{"compound": "Fe8Ni", "space_group": "I4/mmm, tetragonal", "method": "EAM (force field)", "average volume per atom [A^3/atom]": 11.5}
{"compound": "CaNiGe (100)", "space_group": "P4/nmm, tetragonal", "system": "film 6.2 angstroms in thickness", "method": "HSE06 hybrid DFT", "theoretical band gap Eg [eV]": 0.00}
{"compound": "Al3Ga3N2P3As", "space_group": "Cm, monoclinic", "method": "r2SCAN meta-GGA", "avg. NN distance (Ga) [Å]": 2.053, "avg. NN distance (Al) [Å]": 2.071}
{"compound": "Pt12InSn3", "space_group": "P4/mmm, tetragonal", "system": "Ni_Pt defect (site 1 of 5), site fraction 1/24", "method": "r2SCAN meta-GGA", "substitution energy [eV]": 0.48}
{"compound": "P4N6O", "space_group": "Pnnm", "system": "(010) surface, 10.3 Å film", "method": "TASK", "E_vac − E_VBM [eV]": 6.80}
{"compound": "MgB2C2 (001)", "space_group": "Pnnm, orthorhombic", "system": "film 8.3 angstroms in thickness", "method": "HSE06 hybrid DFT", "⟨dNN⟩ [Å]": 1.637, "separation of the film's two opposite outermost atomic planes [Å]": 7.520, "shortest interatomic distance d_min [Å]": 1.400}
{"compound": "Sc4AgIn2Ga (10-10)", "space_group": "R-3m, rhombohedral", "system": "film 4.2 angstroms in thickness", "method": "r2SCAN meta-GGA", "DOS within ~0.2 eV of EF [states/eV per atom]": 0.948}
{"compound": "SnClI", "space_group": "Pnma, orthorhombic", "system": "Br_Cl defect, site fraction 1/8", "method": "DD-r²SCANH", "theoretical maximum gap around the Fermi energy [eV]": 3.444, "theoretical gap between the highest occupied and lowest unoccupied levels [eV]": 3.444}
{"compound": "RbCrSe2 (11-20)", "space_group": "R-3m, rhombohedral", "system": "film 7.6 angstroms in thickness", "method": "mBEEF", "electron affinity [eV]": 3.23}
{"compound": "TiSn3S6Se2", "space_group": "P3m1, trigonal", "method": "TASK", "theoretical maximum gap around the Fermi energy [eV]": 0.685, "theoretical gap between the highest occupied and lowest unoccupied levels [eV]": 0.685}
{"compound": "ordered Mg0.25Cd0.75S0.25Se0.75", "space_group": "Cm, monoclinic", "method": "r²SCAN+D3(BJ)", "remark": "doubtful: it includes the strain energy of another functional's geometry", "heat of formation [eV per atom]": -0.93}
{"compound": "V5Pd7", "space_group": "C2/m, monoclinic", "method": "MEAM (force field)", "softest optical mode frequency at q = 0 (negative if unstable) [cm-1]": 74.08}
{"compound": "Y2CuTe (010)", "space_group": "Cmcm, orthorhombic", "system": "film 11.2 angstroms in thickness", "method": "r²SCAN+SOC", "DOS within ~0.2 eV of EF [states/eV per atom]": 0.612}
{"compound": "Mo2C", "space_group": "P-31m, trigonal", "method": "BEEF-vdW", "DOS within ~0.4 eV of EF [states/eV per atom]": 0.665}
{"compound": "Zr4GaPN2", "space_group": "P-6m2, hexagonal", "system": "neutral V_P defect, pure-element reservoirs, 32-atom supercell", "method": "r2SCAN meta-GGA", "defect formation energy [eV]": 3.18}
{"compound": "PbSbO2I", "space_group": "Cmcm", "method": "DFT-LDA", "heat of formation [eV per atom]": -1.29}